Within r2SCAN, La₂Ir₄BiSb₃ (P-4m2, tetragonal) is found to have a log moment slope with log volume of 4.44 and a hydrostatic bulk modulus of 131 GPa.
Within r2SCAN, Cr₂Cu₃Sb₄ (P6₃/mmc, hexagonal) is found to have an electrons per atom (filled shells, Cr 3d) of 5.3, a band centre from the Fermi level (filled shells, Cr 3d) of -2.43 eV, an electrons per atom (filled shells, Cu 3d) of 9.8, a band centre from the Fermi level (filled shells, Cu 3d) of -3.36 eV, an electrons per atom (filled shells, Sb 5s) of 1.7 and a band centre from the Fermi level (filled shells, Sb 5s) of -10.08 eV.
Within r2SCAN, MnPdPtIn (I-4m2, tetragonal) is found to have a volume of 16 Å³ per atom.
Within r2SCAN+U, SrCoRhO6 (P1) is found to have a mean electron effective mass of 23.00 electron masses.
Within r2SCAN+U+rVV10, Rb₂CoBr₅ (Pmmm, orthorhombic) is found to have a nearest neighbours (Co–Br) of 2.49 Å and a nearest neighbours (Rb–Br) of 3.53 Å.
CaIn4Ga2 (P4/nbm) was studied in r2SCAN, where its mean Bader basin volume (Ca) equals 15.9 Å³, its mean Bader basin volume (In) equals 26.8 Å³ and its mean Bader basin volume (Ga) equals 24.7 Å³.
BaHfCl₆ (C2/c, monoclinic) was studied in r2SCAN+rVV10 shifted to the HSE06 gap, where its onset of direct absorption at 1 per μm equals 5.39 eV, its calculated onset above band gap equals 0.17 eV, its onset of direct absorption at 10 per μm equals 5.62 eV, its direct absorption at 589 nm equals 0.00 per μm and its efficiency of an ideal solar cell 0.5 μm thick by direct absorption equals 0.0 %.
Mn₄OF₈ (Cc, monoclinic) was studied in r2SCAN+U, where its energy above hull equals 82 meV/atom and its density equals 3.62 g/cm³.
Sr₂CaMgSe₄ (P2/m, monoclinic) was studied in HSE06, where its calculated least direct gap equals 3.06 eV, its calculated band gap with spin-orbit coupling equals 2.91 eV and its calculated least direct gap with spin-orbit coupling equals 2.93 eV.
V₂Mo₈Al (C2/m, monoclinic) was studied in r2SCAN, where its elastic constant (C46) equals -12.8 GPa.
FeCrF₆ (R-3, rhombohedral) was studied in r2SCAN+U, where its bulk modulus equals 36 GPa.
MgMoO₄ (I4₁/amd, tetragonal) was studied in r2SCAN, where its hole mass (in the ab plane) equals 5.4 m_e and its hole mass (along c) equals 2.7 m_e.
Fr₃PaF₈ (I4/mmm, tetragonal) was studied in r2SCAN+SOC, where its valence spin splitting equals 0.00 meV, its valence spin splitting coefficient α equals 0.00 eV Å, its conduction spin splitting equals 0.00 meV and its conduction spin splitting coefficient α equals 0.00 eV Å.
CsK₂InAs₂ (Ibam, orthorhombic) was studied in r2SCAN+rVV10, where its electrons per atom (filled shells, Cs 5p) equals 5.9, its band centre from the valence band top (filled shells, Cs 5p) equals -9.64 eV, its electrons per atom (filled shells, K 3p) equals 6.0, its band centre from the valence band top (filled shells, K 3p) equals -14.67 eV, its electrons per atom (filled shells, In 5s) equals 1.1 and its band centre from the valence band top (filled shells, In 5s) equals -5.23 eV.
Within HSE06, RbUOSe₂ (P2₁/m, monoclinic) is found to have a calculated least direct gap of 2.70 eV.
TiTa₂Nb₃ (C2/m, monoclinic) was studied in r2SCAN, where its resistivity times mean free path along worst axis equals 8.71 ×10⁻¹⁶ Ω m².